DFT results

Q: What does HSE06 on r2SCAN geometries give for an O atom (bonded to 1 In and 3 Zn; 2.53 Å from the defect) at an O vacancy (charge 0; the missing O was bonded to 2 In and 2 Zn; nearest metals Zn at 1.4 Å, In at 1.8 Å, Zn at 1.9 Å, In at 2.5 Å and In at 3.5 Å) in amorphous In-Ga-Zn oxide (In:Ga:Zn = 2:1:3) (remark: such values missed their lab check; a learned potential made the glass)?
A: The electric quadrupole coupling constant C_Q of the O-17 nucleus is -1.29 MHz.

Task: estimate the rev-vdW-DF2 result for an ordered monolayer of the carboxylic acid C12H24O2 (R-COOH → RCOO* + ½ H2, R = undecyl) on clean Ag(111) single-crystal surface (1-molecule cell, 4.63 molecules/nm²) (remark: this kind of calculation missed its lab check; such changes were mostly too negative).
Answer: ΔWF upon coating -0.52 eV

Q: What does PBEsol on r2SCAN geometries give for dissolved Pd in WN in Pm-3m (rich limits set by the pure elements or spontaneous vacancies, ignoring other compounds) (remark: not checked against measurements)?
A: The activation energy for interstitial diffusion at equilibrium under W-rich conditions, referenced to the most stable site is 4.74 eV and the activation energy for interstitial diffusion at equilibrium under N-rich conditions, referenced to the most stable site is 5.50 eV.

Task: estimate the r2SCAN+rVV10 result for a slab model of the monoclinic HfO2 (-111) surface (P21/c, free-standing, 6 cation layers) (with 2 H2O taken up on each face, doped with 2 N for O and 1 O vacancy per 44 Å² cell, dopants in the middle layers) (remark: not checked against measurements).
Answer: reaction energy for N doping by NH3 with H2O given off 3.388 eV per N

Task: estimate the ωB97M-V/C-PCM//B3LYP-D4 result for the aqueous cleavage of the Si-O bond of Si(CH=CH2)(CH3)2-OSiH3 (a cluster model of a silylated oxide or low-k film) by water (+3 explicit H2O, pure H2O, direct, no adduct) (remark: this method missed its lab check).
Answer: G_rel of the reactant complex (RC) at 25 °C, with the infinitely separated reactants set to zero 27.6 kJ/mol, ΔG_TS vs. isolated reactants (Si–O formation + Si–O scission + 4 H transfers, T = 25 °C) 152.8 kJ/mol and Gibbs free energy of the product complex relative to the separated reactants at 25 °C 35.5 kJ/mol

Task: estimate the rev-vdW-DF2 result for the ferromagnetic Ni(100) surface with one top-plane Ni atom replaced by Ga (remark: this method missed its lab check on pure metals).
Answer: reaction energy for substituting Ga for Ni, consuming GaH3(g) and releasing 3/2 H2(g) and ferromagnetic Ni(s) -3.11 eV and seg. energy (ref. like site at depth 5.2 Å, negative favors this site) -0.58 eV

Q: What does r2SCAN with half a core hole give for an O atom (neighbours Ga at 1.85 Å (which has 5 O), Ga at 1.85 Å (4 O), Ga at 1.98 Å (5 O)) in amorphous In-Ga mixed oxide with a molar In-to-Ga ratio of 1:2 (undefected host, quenched structure no. 2, broadening width 1 eV, energies corrected to reproduce the experimental peak in ZnO) (remark: such values missed their lab check; a learned potential made the glass)?
A: The oxygen K-edge photoabsorption onset (defined by σ reaching 0.25 Mb) is 533.05 eV, the center of mass of the O K-edge XAS spectrum between 528 and 548 eV is 539.21 eV, the position of the 1st of 3 absorption peaks at the O K edge is 537.2 eV, the O K-edge absorption peak energy (2nd of 3 peaks) is 540.8 eV and the hν at O K-edge XAS peak 3 of 3 is 546.8 eV.

Task: estimate the HSE result for a defect pair of Mg at the Ga position and a P-site vacancy in GaP (charge -3, spin 1/2, about Cs symmetry, nucleus: P with 3 Ga at 2.33 to 2.34 Å and 1 Mg at 2.59 Å, 4.28 Å from the atom with the most spin, mean of 2 alike) (remark: the isotropic part lacks core polarization).
Answer: ³¹P isotropic hyperfine interaction a_iso 29.5 MHz and anisotropic part of the ³¹P hyperfine tensor, (A∥ − a_iso)/2 3.01 MHz

Task: estimate the r2SCAN+rVV10 result for the band of the symmetric Si-H stretch of SiH2 bonded to two Ge (one mode per cell) at the reacting site after the step SiH2(g) → SiH2* (at the two atoms of one dimer (bare Ge and bare Ge)) on clean Si(001)-(2×1) surface (computational cell 2.4 nm² in area) (remark: not checked against measurements; the product may have lower forms).
Answer: IR intensity per cell from the dynamic dipole normal to the surface 34 km/mol

Task: estimate the r2SCAN+rVV10//rev-vdW-DF2 result for the surface reaction N2O* → NO* + N* on the (111) face of iridium at an initial methylcyclopentadienyl (MeCp) coverage of 1.9 nm⁻² (slab area 1.61 × 10⁻¹⁴ cm² per cell) (remark: the same calculation in rev-vdW-DF2 missed its lab check on clean surfaces' barriers; the barrier may be too high, as the path starts above the reactants' lowest state; the clean surface's cell may differ in width).
Answer: transition-state destabilization relative to the clean surface, both energies referenced to the gas (positive = less stable) 0.07 eV

Task: estimate the ωB97M-V with measured sublimation enthalpies and rev-vdW-DF2's formation energy of the solid result for the reaction Ru(EtCp)2(g) + Al(C2H5)3(g) → RuAl(s) + 11/6 EtCpH(g) + 7/2 C2H4(g) + 1/6 CH4(g) (EtCpH: 1-ethylcyclopentadiene) (remark: this method missed its lab check).
Answer: ΔH(298 K) of reaction 1.48 eV

Q: What does PBEsol on r2SCAN+rVV10 geometries give for a wurtzite Al0.67Sc0.33N(0001) capacitor with short-circuited Pt(111) electrodes (8 cation planes thick, ordered alloy with zigzag chains of the rarer cation, fcc Pt strained to fit the film, single domain, with 1/3 O added for each outermost cation at its top interface, polarized toward the top interface) (remark: not checked against measurements; an interface reacted)?
A: The shift in the top-electrode electron injection barrier, referenced to the stoichiometric interface is -1.17 eV.

Task: estimate the ωB97M-V//ωB97X-D3(BJ) result for gaseous Pt(hfac) (name: (hexafluoroacetylacetonato)platinum) (remark: not checked against measurements; a ground state's spin is unsure).
Answer: adiabatic electron affinity (EA_a) 1.94 eV

Task: estimate the RPBE//r2SCAN+rVV10 result for the reaction N-H* + SiH3(NiPr2) → N-SiH3* + HNiPr2 (first ligand exchange) on GaN(10-10), with one NH2 on each top Ga and one H on each top N (0.99 nm² cell) (remark: r2SCAN+rVV10 missed its lab check on barriers; a higher saddle may lie on the way).
Answer: E(TS) − E(adsorbed reactants) 1.42 eV, transition state energy E_TS referenced to the non-interacting reactants 1.79 eV, reverse barrier from the adsorbed products 1.29 eV and overall energy barrier including desorption (largest rise from any state to a subsequent one) 1.79 eV

Q: What does ωB97X-D3(BJ) give for gaseous La(NMe2)3⁻ (doublet, anion of: tris(dimethylamido)lanthanum)?
A: The lanthanum–nitrogen distance (centre to ligand) is 2.340 Å and the θ_N-La-N is 108 degrees.

Task: estimate the r2SCAN+rVV10 on rescaled r2SCAN geometries result for P trapped at a vacancy of Al in Ti2AlC in P63/mmc (P next to 6 Ti and 6 Al) (remark: not checked against measurements).
Answer: E_b of interstitial P to the vacancy (no ZPE, E_b > 0 for attraction) 3.44 eV and trapping energy of interstitial phosphorus at the vacancy (positive if trapping is favourable, including r2SCAN zero-point energy) 3.46 eV

Task: estimate the HSE result for a defect pair of S at the N position and Sc at the Al position in AlN (charge 0, spin 1/2, about Cs symmetry, nucleus: N with 4 Al at 1.87 to 1.91 Å, 5.34 Å from the atom with the most spin) (remark: rough, as it's sensitive to the k-mesh).
Answer: ¹⁴N Fermi contact hyperfine constant 3.67 MHz and dipolar hyperfine coupling T of ¹⁴N (A∥ = A_iso + 2T) 0.16 MHz

Task: estimate the PBEsol + harmonic transition-state theory on rescaled r2SCAN geometries and vibrations result for F migration by the interstitial mechanism in Nb2N in P-31m (in the fastest direction, within the (001) plane, under 1 bar of F2, as if the solution stayed dilute and no compound formed) (remark: not checked against measurements; one hop wasn't confirmed by a DFT saddle, so a barrier may be higher; beyond the dilute limit, so only a formal value).
Answer: base-10 logarithm of the permeability in atoms per meter per second at 100 °C 14.5

Task: estimate the r2SCAN + Kubo-Greenwood on PBEsol geometries result for randomly placed Ru atoms on Ni sites in NiAl in Pm-3m (2.8 per 100 lattice sites, or 6% of the Ni sites, atoms at rest, averaged over directions).
Answer: ρ_0 15.6 μΩ-cm and residual electrical resistivity normalized by defect concentration 5.5 μΩ cm per % of sites

Task: estimate the r²SCAN result for brittle cleavage parallel to the (101) crystallographic plane of RuO2 in P42/mnm (tetragonal rutile structure, split between adjacent oxygen planes spaced 0.99 Å apart) (remark: not checked against measurements).
Answer: Griffith work of fracture after relaxation in a 1×1 in-plane cell (both fracture surfaces together) 3.10 J/m²

Task: estimate the HSE06 ΔSCF on r2SCAN+rVV10 geometries result for a surface O atom (bonded to 2 Al, and to B of the adsorbate; 0.3 Å below the adsorbate-free surface's top heavy atom) beside intact adsorbed BCl3 on bare amorphous Al2O3 (coverage 0.90 per nm²) (remark: its lab check passed, but had no case like this; one small patch, and a learned potential made the glass; at best metastable, as a reacted form is lower; a bond of the surface opens).
Answer: O 1s core ionization energy (relative to the vacuum level of the surface with no adsorbate, calibrated using one experimental peak) 538.09 eV and O 1s CLS relative to the substrate component 1.27 eV

Q: What does RPBE on r2SCAN geometries give for vacancy-mediated Na diffusion in V2AlC in P63/mmc (substitutional on the Al site, paired with V_Al) (remark: the same calculation in r2SCAN missed its lab check)?
A: The activation energy of diffusion at a fixed vacancy concentration is 0.80 eV.

Q: What does r2SCAN+rVV10 give for the band of the rock of CH3 bonded to C (mixed with the C-C stretch of CH3 bonded to C; rock of CH2 bonded to C and N; the 2nd highest in wavenumber of 7 such; 6 modes per cell) at the reacting site after the step O-H* + Hf(NEt2)4 → O-Hf(NEt2)3* + HNEt2 on Q³ α-cristobalite SiO2(101) surface (4.9 SiOH nm⁻²) (computational cell 1.6 nm² in area) (remark: such values missed their lab check in r2SCAN+rVV10; the product may have lower forms)?
A: The harmonic band position averaged over modes with intensities as weights is 1091 1/cm.

Q: What does r²SCAN give for O diffusion along the Σ7(321)[-111] STGB in fcc Au (remark: this method missed its lab check)?
A: The segregation energy from the Au lattice interior, most stable bulk site as reference (negative = stable segregation) is -0.38 eV.

Task: estimate the RPBE result for W substituting for Cu at the (112)[1-10] symmetric tilt grain boundary in θ-CuAl2 (one solute atom per 0.83 nm²) (remark: not checked against measurements).
Answer: ΔE_seg for the lowest-energy segregation site, bulk CuAl2 substitutional reference (negative = attractive) -0.71 eV

Task: estimate the rev-vdW-DF2 result for the band of the C-C stretch of C bonded to three C and Mo (mixed with the bend of CH bonded to two C and three Mo; one mode per cell) at the reacting site after the step Pt(MeCp)Me3 → Pt(MeCp)Me2* + Me* on uncovered (110) face of molybdenum (computational cell 1.1 nm² in area) (remark: not checked against measurements; other bonds also changed, which the equation doesn't show; the product may have lower forms).
Answer: IR intensity per cell from the dynamic dipole normal to the surface 0.3 km/mol

Q: What does harmonic transition-state theory on r2SCAN+rVV10//rev-vdW-DF2 give for the dissociation of adsorbed PH3 into adsorbed PH2 and H on the Co/Si-terminated CoSi2(110) surface (remark: the same calculation in rev-vdW-DF2 missed its lab check on barriers)?
A: The log10 of the forward rate coefficient in s⁻¹ at 200 °C is 4.9, the log10 of the forward rate coefficient in s⁻¹ at 300 °C is 6.2, the log10 of the forward rate coefficient in s⁻¹ at 400 °C is 7.1, the log10 of the reverse rate coefficient in s⁻¹ per surface site at 300 °C, for unit coverages of the reacting species is 4.4 and the reactive sticking coefficient at 300 °C (log10) is 0.0.

Task: estimate the PBEsol ΔSCF on r2SCAN geometries result for a defect pair of B at a substitutional site and Sb at a substitutional site in Ge (at the measured lattice, charge 0, atom: Ge with 3 Ge at 2.44 to 2.46 Å and 1 Sb at 2.65 Å, 2.6 Å from the defect) (remark: such values missed their lab check; one k-point can split like atoms by about 0.3 eV).
Answer: Ge 2p XPS chemical shift relative to the defect-free host 0.17 eV

Task: estimate the PBEsol on HSE06 geometries result for Al on Sn's site next to Nb on Sn's site in rutile SnO2 in P42/mnm (charge +1, spin 1/2, about Cs symmetry, nucleus: O with 1 Al at 1.93 Å and 2 Sn at 2.10 Å, 2.69 Å from the atom with the most spin, mean of 2 alike).
Answer: isotropic hyperfine parameter a for ¹⁷O -3.80 MHz, ¹⁷O anisotropic HFCC A_aniso (A∥ = A_iso + 2A_aniso) -11.7 MHz, ¹⁷O quadrupole coupling constant 4.96 MHz and atomic spin population (Voronoi partitioning) 0.077 electrons

Q: What does LAK on r2SCAN geometries give for a Zn atom (bonded to 5 O; 3.25 Å from the defect) at interstitial H (charge +1; as a hydroxyl; nearest metals Ga at 2.5 Å, Ga at 2.5 Å, Ga at 2.8 Å, Zn at 3.1 Å and Zn at 3.3 Å) in amorphous Ga-Zn mixed oxide with a molar Ga-to-Zn ratio of 5:1 (remark: such values missed their lab check; a learned potential made the glass)?
A: The C_Q(⁶⁷Zn) is 20.0 MHz.

Task: estimate the RPBE//rev-vdW-DF2 result for cleavage of iodine from surface-bound SiBr2I, with SiBr2 and I both staying adsorbed, on Mo5Si3(110) terminated by silicon (remark: further bonds break past the saddle).
Answer: transition-state energy relative to the adsorbed reactant 0.13 eV

Task: estimate the r2SCAN+rVV10//rev-vdW-DF2 result for Ni(EtCp)2 adsorbed on Ni/Si-terminated NiSi(111) precovered with 5.2 Cl per nm² (slab area 1.54 × 10⁻¹⁴ cm² per cell) (remark: the same calculation in rev-vdW-DF2 missed its lab check on clean surfaces; the layer rearranges into a higher form than its reference, and a lower one may exist; the search may have missed a lower arrangement of the layer).
Answer: adsorption energy, with more negative values meaning stronger binding -1.16 eV and E_ads − E_ads(clean surface), positive if weaker 0.86 eV